DFT results

When the initial uptake of Hf(NO3)4 after the inhibitor bis(dimethylamino)dimethylsilane (100 Pa; a layer with a one-molecule gap in each cell wherever it stays) on bare Cu(111) vs. a-SiO$_2$ (4.1 OH/nm²) (p$_{precursor}$ = 10 Pa) is calculated with transition-state theory on rev-vdW-DF2//r2SCAN+rVV10 (no better than guessing on published processes) (remark: this method missed its lab check on sticking probabilities; first steps on ideal surfaces, not a film's selectivity; one patch of a glass that a learned potential made; the slab has a lower form; this approach missed its lab check on selectivity; uptake on Cu(111) may be too high; uptake on SiO2 may be too high), the orders of magnitude by which uptake on Cu(111) is faster than on SiO$_2$ at 150 °C is 3.5 and the orders of magnitude by which uptake on Cu(111) is faster than on SiO$_2$ at 250 °C is 3.9.